First-principles data

We ran DFT (PBEsol) on the point defect Mo_Bi in monoclinic BaLaNiBiO6 [Cm] (sublattice concentration 1/4) (remark: doubtful: the cells may be in different spin or electronic states, so their differences needn't come from the stated change) and found that its substitution energy E_sub is -4.38 eV.
We ran HSEsol on the neutral point defect V_Si (site 8 of 11) in monoclinic SnSi11 [Pm] (24 atoms/cell) (remark: doubtful) and found that its total magnetization of the cell is 0.249 μ_B and its largest local spin magnetic moment μ_spin is 0.031 μ_B.
We ran HSE06 hybrid DFT on orthorhombic Sr2Zn2BiAsF2 [Imma] and found that its formation enthalpy is -1.90 eV per atom.
When the point defect C_Ge in hexagonal GeSb4Te7 [P-3m1] (sublattice concentration 1/4) is calculated with PBE0, the computed largest gap near EF is 1.022 eV and the computed ε(lowest unoccupied) − ε(highest occupied) is 1.022 eV. In the lab, GeSb4Te7 (amorphous) shows an optical gap of 0.5 eV (film, optical transmission).
We ran r2SCAN meta-GGA on the point defect Ga_Hg in trigonal Mg3Cd2HgS6 [P3m1] (sublattice concentration 1/4) and found that its a-axis lattice constant is 4.100 Å, its c-axis lattice parameter is 19.83 Å, its average bond length at the dopant site (4 nearest neighbors) is 2.323 Å and its volume change per atom is -0.350 %.
When the point defect Ga_Mo in scheelite-type SrMoO4 [I4_1/a] (sublattice concentration 1/4) is calculated with SCAN+rVV10, the total magnetization of the cell is 3 μ_B and the largest local spin magnetic moment μ_spin is 0.607 μ_B.
We ran PET-OMat-S (machine-learned potential) on hexagonal LiY3 [P6_3/mmc] (remark: doubtful: the cell and its end members may not have kept one structure) and found that its ΔH_mix from the P63/mmc end members Li and Y is 176.3 meV per atom.
When hexagonal Y2AuCuSi2(11-20) surface [P-6m2] (slab thickness = 6.3 Å) is calculated with r2SCAN meta-GGA, the nearest-neighbor distance averaged over all atoms is 2.575 Å, the geometric slab thickness excluding atomic radii is 4.724 Å and the closest atom–atom distance is 2.347 Å.